formula	symmetry	theory	ΔE_f [eV per atom]
BaCr2As2	I4/mmm	DFT-r2SCAN	-0.74